Calculated properties

a-HfO$_2$ with a surface OH coverage of 6.7 per nm², reaction O-H* + Hf(MeCp)2Me2 → O-Hf(MeCp)Me2* + MeCpH (Hf(MeCp)2Me2 = dimethylbis(methylcyclopentadienyl)hafnium) at a full inhibitor layer of acetic acid (bound by AcOH + OH* → C2H3O2* + H2O; 6.7 per nm²), less one molecule per cell,, surface cell area 1.19 nm², p = 10 Pa by transition-state theory on rev-vdW-DF2//r2SCAN+rVV10 (remark: not checked against measurements; a higher saddle may lie on the way; a surface atom is drawn up, over an unknown barrier; from a constrained structure, not a true saddle; one patch of a glass that a learned potential made; the true top may be higher; with estimated vibrations) -> common logarithm of the forward reaction rate coefficient (per second, from the adsorbed state) at 250 °C -10.7